Calculated properties

scalar-relativistic ωB97M-V gives an isolated system of one neutral cobalt atom and one neutral molybdenum atom (lowest state found, E(AB) − E(A) − E(B)) (remark: not checked against measurements) a two-body interaction energy at 0.25 Å separation of 11467.7 eV, a two-body interaction energy at 0.3 Å separation of 7393.6 eV, a two-body interaction energy at 0.35 Å separation of 4945.9 eV, a two-body interaction energy at 0.4 Å separation of 3445.4 eV, a two-body interaction energy at 0.45 Å separation of 2455.8 eV and a two-body interaction energy at 0.5 Å separation of 1794.2 eV. optB88-vdW//rev-vdW-DF2 gives the reaction Zn(Me-amd)* → Zn* + Me-amd* on Ir(111) (Me-amd: N,N'-dimethylacetamidinate) (remark: this method puts whole depositions too far uphill) a ΔE<sub>rxn</sub> (species adsorbed separately) of -0.33 eV. PBEsol on HSE06 geometries gives the model's 2 N atoms bonded to two Si and one Al in the amorphous Si3N4 in a stack of Si3N4 on the polar faces of Al0.25Ga0.75N (remark: atoms' shifts narrowly missed their lab check; one small model of the interface; includes this model's interface dipole) an average initial-state nitrogen 1s core-level binding energy shift with respect to the mean line position within the Al<sub>0.25</sub>Ga<sub>0.75</sub>N of -0.82 eV, a lower end of the range of initial-state N 1s binding energy shifts from the average line inside the Al<sub>0.25</sub>Ga<sub>0.75</sub>N of -0.86 eV and a max ΔBE(N 1s), initial state only, vs. the mean line inside the Al<sub>0.25</sub>Ga<sub>0.75</sub>N of -0.78 eV. r2SCAN+rVV10 gives the reaction Si-Si + H2 → Si-H + H-Si of one molecule with one Si-Si bond in hydrogenated amorphous silicon carbide (SiC:H) with 42% H (modelled as Si40C44H60) (at one 2.28 Å bond picked as typical, with the attacked Si bonded to 2 C and 2 Si, and the leaving Si to 3 C and 1 Si at angles of 103°, 112° and 117° to the bond) (remark: barely checked against measurements; the glass is a bond-switching model; other bonds change too; probably about 0.2 eV too low, to judge by coupled cluster on molecules; leaves out any barrier to the bond's final parting) a transition-state energy relative to the gas-phase molecule and pristine glass of 2.57 eV and a transition-state energy above the molecule's lowest state beside the bond of 2.46 eV. rev-vdW-DF2 predicts that SiH<sub>3</sub>SiH<sub>2</sub> on the Si-terminated C49-TiSi<sub>2</sub>(021) surface (a < c < b) has a shortest adsorbate-surface Si-Si bond length of 2.30 Å, a d(Si_ads–Ti_surf), shortest of 2.83 Å, a d(H_ads–Ti_surf), shortest of 1.88 Å, a longest Si-H bond length in the adsorbate of 1.61 Å and an internal Si-Si bond length of the adsorbate of 2.37 Å. HSE06+rVV10 on r2SCAN+rVV10 geometries predicts that isolated Cs atom on substrate-free 1H-WS<sub>2</sub> single layer with a through-thickness S divacancy, one S atom missing from each face at the same lateral site (remark: not checked against measurements) has an energy barrier for passing through the monolayer from the landing site of 9.87 eV. ωB97M-V/SMD//B3LYP-D4 gives the aqueous cleavage of the Si-O bond of Si(OH)3-OH by F⁻ with NH4⁺ (reactants plus 3 explicit H2O, preformed etchant complex conc. 1 M, associative mechanism) (remark: this method missed its lab check) a Gibbs free energy of the reactant complex relative to the separated reactants at 25 °C of 11.8 kJ mol⁻¹, a relative Gibbs energy of TS1 (Si-F formation, 25 °C, separated reactants taken as zero) of 42.9 kJ mol⁻¹, a ΔG<sub>IM</sub> relative to the sum of the isolated reactants (adduct intermediate, T = 25 °C) of 24.9 kJ mol⁻¹, a free-energy change from the separated reactants to the second transition state (Si–O bond scission accompanied by hydrogen transfer) at 25 °C of 50.7 kJ mol⁻¹ and a relative free energy of the product complex (PC) at 25 °C, with the sum of the isolated reactants set to zero of 26.7 kJ mol⁻¹. r2SCAN-D4//ωB97X-D3(BJ) gives the gas-phase ligand-exchange reaction Rh(CH<sub>2</sub>CHCH<sub>2</sub>)<sub>3</sub> + SiH<sub>2</sub>Cl<sub>2</sub> → RhH(CH<sub>2</sub>CHCH<sub>2</sub>)<sub>2</sub> + SiHCl<sub>2</sub>CH<sub>2</sub>CHCH<sub>2</sub> (remark: not checked against measurements) a molar reaction enthalpy Δ<sub>r</sub>H at T = 298 K of 9.7 kJ mol⁻¹.